transition-state theory on r²SCAN+rVV10 gives benzotriazole adsorbed on bare Ru(0001) (1.01 nm² cell) a Arrhenius activation energy of molecular desorption (250 °C) of 3.18 eV, a log10 of the prefactor of molecular desorption in s⁻¹ (250 °C) of 19.4, a log10 of the rate constant of molecular desorption in s⁻¹ (150 °C) of -18.5, a log10 of the rate constant of molecular desorption in s⁻¹ (250 °C) of -11.2, a log10 of the rate constant of molecular desorption in s⁻¹ (350 °C) of -6.3 and a log10 of the rate constant of molecular desorption in s⁻¹ (450 °C) of -2.8. transition-state theory on r²SCAN+rVV10 gives (2,4-dimethylpentadienyl)(ethylcyclopentadienyl)ruthenium adsorbed on a full inhibitor layer of trimethoxy(propyl)silane (bound by Si(nPr)(OMe)3 + H* → SiC5H13O2* + CH4O; 2.8 per nm²), less one molecule per cell, on a-SiO2 with a surface OH coverage of 4.1 per nm² (1.45 nm² cell) (remark: not checked against measurements; one patch of a glass that a learned potential made; the slab has a lower form; with estimated vibrations) a Arrhenius activation energy of molecular desorption (250 °C) of 0.81 eV, a log10 of the prefactor of molecular desorption in s⁻¹ (250 °C) of 18.9, a log10 of the rate constant of molecular desorption in s⁻¹ (150 °C) of 9.2, a log10 of the rate constant of molecular desorption in s⁻¹ (250 °C) of 11.1 and a log10 of the rate constant of molecular desorption in s⁻¹ (350 °C) of 12.3. transition-state theory on ωB97M-V//r²SCAN+rVV10 gives acetic acid adsorbed on amorphous Si3N4 film surface with NH2 and NH site densities of 4.3 and 4.3 nm⁻², respectively (1.16 nm² cell) (remark: not checked against measurements; one patch of a glass that a learned potential made; the slab has a lower form) a Arrhenius activation energy of molecular desorption (250 °C) of 0.87 eV, a log10 of the rate constant of molecular desorption in s⁻¹ (150 °C) of 7.8, a log10 of the rate constant of molecular desorption in s⁻¹ (250 °C) of 9.8, a log10 of the rate constant of molecular desorption in s⁻¹ (350 °C) of 11.1 and a log10 of the rate constant of molecular desorption in s⁻¹ (450 °C) of 12.1. transition-state theory on HSE06-D3(BJ)//r²SCAN+rVV10 predicts that tetrakis(dimethylamido)hafnium adsorbed on a full inhibitor layer of trimethoxy(propyl)silane (bound by Si(nPr)(OMe)3 + H* → SiC5H13O2* + CH4O; 2.0 per nm²) on amorphous TiO2 with 4.1 OH per nm² (1.46 nm² cell) (remark: not checked against measurements; one patch of a glass that a learned potential made; with estimated vibrations) has a Arrhenius activation energy of molecular desorption (250 °C) of 0.85 eV, a log10 of the rate constant of molecular desorption in s⁻¹ (150 °C) of 8.9, a log10 of the rate constant of molecular desorption in s⁻¹ (250 °C) of 10.9 and a log10 of the rate constant of molecular desorption in s⁻¹ (350 °C) of 12.2. transition-state theory on rev-vdW-DF2//r²SCAN+rVV10 predicts that bis(ethylcyclopentadienyl)ruthenium adsorbed on a full inhibitor layer of acetylacetone (enol) (bound by Hacac → C5H7O2* + ½ H2; 3.3 per nm²), less one molecule per cell, on Mo(110) (clean surface) (1.54 nm² cell) (remark: not checked against measurements; with estimated vibrations) has a Arrhenius activation energy of molecular desorption (250 °C) of 0.61 eV, a log10 of the rate constant of molecular desorption in s⁻¹ (150 °C) of 10.9 and a log10 of the rate constant of molecular desorption in s⁻¹ (250 °C) of 12.3. transition-state theory on ωB97M-V//r²SCAN+rVV10 gives CF3COOH adsorbed on a-HfO2 with a surface OH coverage of 6.7 per nm² (1.19 nm² cell) (remark: not checked against measurements; one patch of a glass that a learned potential made) a Arrhenius activation energy of molecular desorption (250 °C) of 1.11 eV, a log10 of the rate constant of molecular desorption in s⁻¹ (150 °C) of 4.9, a log10 of the rate constant of molecular desorption in s⁻¹ (250 °C) of 7.5, a log10 of the rate constant of molecular desorption in s⁻¹ (350 °C) of 9.2 and a log10 of the rate constant of molecular desorption in s⁻¹ (450 °C) of 10.4. transition-state theory on r²SCAN+rVV10 gives acetone adsorbed on amorphous Al2O3 with 7.2 OH per nm² (1.11 nm² cell) (remark: not checked against measurements; includes a surface proton's move; one patch of a glass that a learned potential made; the slab has a lower form) a Arrhenius activation energy of molecular desorption (250 °C) of 1.06 eV, a log10 of the prefactor of molecular desorption in s⁻¹ (250 °C) of 18.0, a log10 of the rate constant of molecular desorption in s⁻¹ (150 °C) of 5.4, a log10 of the rate constant of molecular desorption in s⁻¹ (250 °C) of 7.8, a log10 of the rate constant of molecular desorption in s⁻¹ (350 °C) of 9.4 and a log10 of the rate constant of molecular desorption in s⁻¹ (450 °C) of 10.6. transition-state theory on rev-vdW-DF2//r²SCAN+rVV10 gives bis(ethylcyclopentadienyl)ruthenium adsorbed on a full inhibitor layer of trichloro(propyl)silane (bound by Si(nPr)Cl3 → SiC3H7Cl2* + Cl*; 2.0 per nm²), less one molecule per cell, on Cu(111) (clean surface) (1.48 nm² cell) (remark: not checked against measurements; with estimated vibrations) a Arrhenius activation energy of molecular desorption (250 °C) of 0.95 eV, a log10 of the rate constant of molecular desorption in s⁻¹ (150 °C) of 6.9, a log10 of the rate constant of molecular desorption in s⁻¹ (250 °C) of 9.1 and a log10 of the rate constant of molecular desorption in s⁻¹ (350 °C) of 10.5.